monoclinic HfO2 (space group P21/c), N on O's site next to Sn on Hf's site, charge +4, at a 3-fold site of O, C1 symmetry, atom: the defect's N, with 2 O and 3 Hf as neighbours by DFT-r2SCAN => on-site force constant (stiffest axis, with all other atoms held) 39.0 eV/Å², on-site force constant (middle axis, with all other atoms held) 26.6 eV/Å², on-site force constant (softest axis, with all other atoms held) 7.08 eV/Å²
diamond cubic Si, platinum–fluorine defect pair (Pt_Si–F_i), charge 0, C1 but nearly Cs symmetry, atom: the defect's F, with 2 Si as neighbours by DFT-r2SCAN => on-site force constant (stiffest axis, with all other atoms held) 17.1 eV/Å², on-site force constant (middle axis, with all other atoms held) 1.36 eV/Å², on-site force constant (softest axis, with all other atoms held) 1.07 eV/Å²
4H-SiC, chlorine–nitrogen defect pair (Cl_C–N_C), 4H polytype, charge 0, C1 symmetry, atom: the defect's N, with 3 Si as neighbours by DFT-r2SCAN (remark: the structure may be metastable in r2SCAN) => on-site force constant (stiffest axis, with all other atoms held) 32.5 eV/Å², on-site force constant (middle axis, with all other atoms held) 31.8 eV/Å², on-site force constant (softest axis, with all other atoms held) 6.73 eV/Å²
beta-Si3N4, carbon at an interstitial site (C_i), charge 0, Cs symmetry, atom: the defect's C, with 1 N and 3 Si as neighbours by DFT-r2SCAN => on-site force constant (stiffest axis, with all other atoms held) 32.4 eV/Å², on-site force constant (middle axis, with all other atoms held) 27.4 eV/Å², on-site force constant (softest axis, with all other atoms held) 27.4 eV/Å²
α-quartz SiO2, carbon–potassium defect pair (C_O–K_i), charge +1, C1 symmetry, atom: the defect's C, with 2 Si and 1 K as neighbours by DFT-r2SCAN => on-site force constant (stiffest axis, with all other atoms held) 39.4 eV/Å², on-site force constant (middle axis, with all other atoms held) 8.58 eV/Å², on-site force constant (softest axis, with all other atoms held) 6.51 eV/Å²